Simulation summary

crystal, symmetry, case, method, remark, result
trigonal SnGe6C, "P3m1, no. 156", -, LDA, -, density of states within about 0.2 eV of the Fermi energy 0.222 states/eV per atom
Zr2CoSi2, C2/m, "+1.6% uniaxial strain along [010], other dimensions held", r2SCAN+rVV10, -, density of states within about 0.2 eV of the Fermi energy 0.671 states/eV per atom; E_strain 3.359 meV per atom; uniaxial stress (tension positive) 4.210 GPa
orthorhombic TaGeSi, "Fdd2, no. 43", with the lattice vectors of MoGeSi, r²SCAN, -, density of states within about 0.2 eV of the Fermi energy 0.310 states/eV per atom; direction-averaged Drude plasma frequency 4.625 eV; orientationally averaged ρλ figure of merit 14.90 10⁻¹⁶ Ω m²
orthorhombic Mg3HgO4, "Pmm2, no. 25", -, LDA, -, density of states within about 0.2 eV of the Fermi energy 0.039 states/eV per atom
tetragonal Zn3Sc2Os, "P4/mmm, no. 123", with the lattice vectors of Mg3Sc2Os, GGA-PBEsol, -, density of states within about 0.2 eV of the Fermi energy 0.431 states/eV per atom
HfTa2N, P4/nmm, -, vdW-DF-cx, -, density of states within about 0.2 eV of the Fermi energy 0.648 states/eV per atom
trigonal Nb3Ru2Mo4, "P-3m1, no. 164", -, WC, doubtful, density of states within about 0.2 eV of the Fermi energy 0.994 states/eV per atom
orthorhombic Rh2B, "Pnnm, no. 58", -, HSE12, -, density of states within about 0.2 eV of the Fermi energy 0.425 states/eV per atom